GGA-PBEsol predicts that CoNi (space group P4/mmm) (+0.75% (001) biaxial strain) has a (001) out-of-plane strain of -0.872 %.

GGA-PBEsol gives VTaO4 (space group I41md) (-2% (001) biaxial strain) a (001) out-of-plane strain of 1.808 %.

GGA-PBE predicts that MgZnF4 (space group P-421m) (+1% biaxial strain in the (001) plane) has a (001) out-of-plane strain of -0.768 %.

GGA-PBE predicts that TeO2 (space group P43212) (-0.8% biaxial strain in the (001) plane) has a (001) out-of-plane strain of 0.261 %.